Calculated properties

the first transition state in the aqueous oxidation of the Si-H bond of SiH-H on an edge of a ten-atom cage cut from silicon and capped with H, as on a (100) face (a cluster model of silicon) by ClO⁻, 3 further explicit waters, etchant at 1 mol/L, multistep oxidation; at this point: Si-O forms
functional: ωB97M-V/SMD//B3LYP-D4
WBI(Si–H_leaving): 0.93
intrinsic atomic orbital partial charge on the central silicon atom: 0.39 e
intrinsic atomic orbital (IAO) charge of the departing hydrogen: -0.13 e
Wiberg bond order (WBO) of the forming silicon–oxygen bond: 0.18

intermediate in the aqueous oxidation of the Si-H bond of Si(SiH3)(OH)2-H (a cluster model of silicon) by H2O2 with F⁻, 3 further explicit waters, etchant at 1 mol/L, its parts already together, multistep oxidation; at this point: adduct
functional: ωB97M-V/SMD//B3LYP-D4
WBI(Si–H_leaving): 0.85
intrinsic atomic orbital partial charge on the central silicon atom: 1.21 e
intrinsic atomic orbital (IAO) charge of the departing hydrogen: -0.23 e

first transition state in the aqueous oxidation of the Si-H bond of Si(GeH3)3-H (a cluster model of SiGe) by ClO⁻, 3 further explicit waters, etchant at 1 mol/L, multistep oxidation; at this point: Si-O forms
functional: ωB97M-V/SMD//B3LYP-D4
WBI(Si–H_leaving): 0.93
intrinsic atomic orbital partial charge on the central silicon atom: 0.31 e
intrinsic atomic orbital (IAO) charge of the departing hydrogen: -0.12 e
Wiberg bond order (WBO) of the forming silicon–oxygen bond: 0.19

second intermediate in the aqueous cleavage of the Si-H bond of SiH2(NH2)-H (a cluster model of hydrogen-rich nitride or polysilazane) by F⁻, 3 further explicit waters, etchant at 1 mol/L, associative path; at this point: adduct
functional: ωB97M-V/SMD//B3LYP-D4
WBI(Si–H_leaving): 0.89
intrinsic atomic orbital partial charge on the central silicon atom: 1.05 e
intrinsic atomic orbital (IAO) charge of the departing hydrogen: -0.22 e
Wiberg bond index of the newly formed Si–F bond: 0.44

intermediate in the aqueous cleavage of the Si-H bond of Si-H on the dimer of a nine-atom cage cut from Si(100) and capped with H (a cluster model of silicon) by OH⁻ with N(CH3)4⁺, 3 further explicit waters, etchant at 1 mol/L, its parts already together, associative path; at this point: adduct
functional: ωB97M-V/SMD//B3LYP-D4
WBI(Si–H_leaving): 0.88
intrinsic atomic orbital partial charge on the central silicon atom: 0.43 e
intrinsic atomic orbital (IAO) charge of the departing hydrogen: -0.15 e
Wiberg bond index of the newly formed Si–O bond: 0.40

the first transition state in the aqueous cleavage of the Si-H bond of Si(CH3)3-H (a cluster model of hydrogen-rich SiC or SiCO) by water, 3 further explicit waters, in pure water, direct path with no adduct; at this point: Si-O forms and Si-H breaks
functional: ωB97M-V/SMD//B3LYP-D4
WBI(Si–H_leaving): 0.14
intrinsic atomic orbital partial charge on the central silicon atom: 1.50 e
intrinsic atomic orbital (IAO) charge of the departing hydrogen: -0.66 e
Wiberg bond order (WBO) of the forming silicon–oxygen bond: 0.50

second transition state in the aqueous oxidation of the Si-H bond of SiH2(CH3)-H (a cluster model of hydrogen-rich SiC or SiCO) by HO2⁻, 3 further explicit waters, etchant at 1 mol/L, multistep oxidation; at this point: H-O forms, Si-H breaks, O-O breaks and H transfer
functional: ωB97M-V/SMD//B3LYP-D4
WBI(Si–H_leaving): 0.53
intrinsic atomic orbital partial charge on the central silicon atom: 0.99 e
intrinsic atomic orbital (IAO) charge of the departing hydrogen: -0.21 e

the first transition state in the aqueous cleavage of the Si-H bond of Si-H at a corner of a ten-atom cage cut from silicon and capped with H, as on a (111) face (a cluster model of silicon) by NH2O⁻, 3 further explicit waters, etchant at 1 mol/L, associative path; at this point: Si-O forms
functional: ωB97M-V/SMD//B3LYP-D4
WBI(Si–H_leaving): 0.93
intrinsic atomic orbital partial charge on the central silicon atom: 0.15 e
intrinsic atomic orbital (IAO) charge of the departing hydrogen: -0.10 e
Wiberg bond order (WBO) of the forming silicon–oxygen bond: 0.11

second transition state in the aqueous cleavage of the Si-H bond of SiH2(CH3)-H (a cluster model of hydrogen-rich SiC or SiCO) by F⁻, 3 further explicit waters, etchant at 1 mol/L, associative path; at this point: Si-H breaks and H transfer
functional: ωB97M-V/SMD//B3LYP-D4
WBI(Si–H_leaving): 0.25
intrinsic atomic orbital partial charge on the central silicon atom: 1.16 e
intrinsic atomic orbital (IAO) charge of the departing hydrogen: -0.27 e